1. ZnMn2O6 in P-31m: r2SCAN+U+rVV10 atomic volume 9.7 Å³ per atom
2. VB in Pnma: DFT (r2SCAN) crystal density 5.70 g/cc, energy above the convex hull of competing phases 9 meV/atom, cohesive energy (E_coh) 6.34 eV/atom, density of states at the Fermi level 0.24 per eV per atom; vs lab value: VB (CrB type, Cmcm): density = 5.44 g/cm³ (pycnometry)
3. Cs2GeTe3O12 in R-3m: hybrid DFT (HSE06) atomic volume 14.1 Å³ per atom
4. Ba2ZnUO6 in Fm-3m, (111) surface: band alignment in G0W0 (on r2SCAN's bands) (remark: edges about 1.2 eV deeper on a face of like energy) ionisation potential of the most stable crystal face from one-shot GW 5.44 eV, electron affinity χ of the lowest-energy surface from G_0W_0 1.11 eV
5. La2SnO in Cmcm: r2SCAN+rVV10 atomic volume 27.3 Å³ per atom
6. hcp Al in P63/mmc, (10-10) surface: DFT (r2SCAN) work function 4.20 eV; vs lab value: Al (phase not stated): work function = 4.28 eV (electrode, literature value used for barrier calculation)
7. Al2SiTe in I-42d, (102) surface: DFT (r2SCAN) surface energy γ 0.77 J m-2
8. Y2Co2Al in Immm: vdW-DF-cx atomic volume 18.0 Å³ per atom
9. Sm2Cu5Al5 in Pmmm: DFT (r2SCAN) (remark: 33% if the elements aren't told apart) surface area fraction of the dominant form on the equilibrium crystal shape 23 %
10. TiAu4 in I4/m: DFT (r2SCAN) E_f -0.31 eV/atom
11. KHg(NO3)Cl2 in P63/mmc: r2SCAN+rVV10 crystal density 4.07 g/cc, energy above the convex hull of competing phases 18 meV/atom, cohesive energy (E_coh) 3.20 eV/atom
12. BaGeTeO6 in P312: DFT (r2SCAN) static dielectric constant ε0 9.7
13. Bi6WO12 in R-3: hybrid DFT (HSE06) calculated smallest direct gap 3.67 eV
14. Y16TiRh15 in Fm-3m: DFT (r2SCAN) (remark: the magnetic order is undecided) largest local moment 1.92 μ_B, saturation magnetization 0.06 T, magnitude of the spin polarisation P at the Fermi energy 7 %, energy of the lowest non-ferromagnetic order relative to the ferromagnetic state -1 meV per magnetic atom
15. Dy2PdZn16 in R3m, (01-12) surface: DFT (r2SCAN) surface energy γ 1.28 J m-2
16. LiTiO2 in I4_1/amd: DFT (r2SCAN) compression modulus 174 GPa
17. TiVO4 in P2/c: r2SCAN+U largest local moment 0.79 μ_B, saturation magnetization 0.19 T, energy of the lowest non-ferromagnetic order relative to the ferromagnetic state 2 meV per magnetic atom
18. SbPS4 in P-1: a fit to the RPA's screening (on r2SCAN's bands) range-separation parameter 1.20 Å⁻¹
19. Cu2HgSiTe3Se in Cm, (010) surface: DFT (r2SCAN) (remark: on (010), next to Cu, Hg and Te) final-state energy for H2 dissociation onto adjacent sites (r2SCAN) 0.52 eV
20. K2Te2 in P6_3/mmc: DFT (r2SCAN) total magnetic moment per atom 0.00 μB per atom
21. Pd2GaTe in Pmc21: DFT (r2SCAN) compression modulus 89 GPa
22. Sb4Te5Se in Cm, (010) surface: r2SCAN+rVV10 surface energy γ 0.50 J m-2
23. YNi6Ge4 in R-3m, (01-12) surface: DFT (r2SCAN) surface energy γ 1.16 J m-2
24. BeAl2SiN4 in Pc: r2SCAN+rVV10 total magnetic moment per atom 0.00 μB per atom
25. MAX-phase Hf2GeC: DFT (r2SCAN) total magnetic moment per atom 0.00 μB per atom
26. Ta2PtSe7 in C2/m: r2SCAN+rVV10 crystal density 8.23 g/cc, energy above the convex hull of competing phases 4 meV/atom, cohesive energy (E_coh) 4.89 eV/atom, density of states at the Fermi level 0.10 per eV per atom
27. Zn(C4H6N2)(HPO3) in P2_1/c: hybrid DFT (HSE06) calculated smallest direct gap 5.71 eV
28. AgIn in Pnma, (210) surface: DFT (r2SCAN) work function 4.17 eV
29. RbTi2OSe2 in P4/mmm: DFT (r2SCAN) atomic volume 21.3 Å³ per atom
30. Ti15NbN8 in Imm2: DFT (r2SCAN) total magnetic moment per atom 0.00 μB per atom
31. ScMnGe in Pnma, (101) surface: DFT (r2SCAN) surface energy γ 1.47 J m-2
32. CaI2 in P-3m1: r2SCAN+rVV10 total magnetic moment per atom 0.00 μB per atom